- O vacancy near the amorphous Al$_2$O$_3$/amorphous SiO$_2$ interface, within a-Al$_2$O$_3$, 1.2 Å beyond interface 1, first shell of 3 Al: r2SCAN (remark: one site in one model; a nearby site is lower; a lower state of another sort isn't counted; includes a wider rearrangement of the stack; a lower structure may be missing; the same calculation in HSE06 missed its lab check) E$_t$ − E$_v$ (+2/0), a-Al$_2$O$_3$ 2.81 eV